Calculated properties

According to DFT (PBE), NiCu in Cmmm has an average band velocity magnitude at E_F of 3.202 10⁵ m/s and an energy relative to the P4/mmm phase of 13.43 meV atom⁻¹.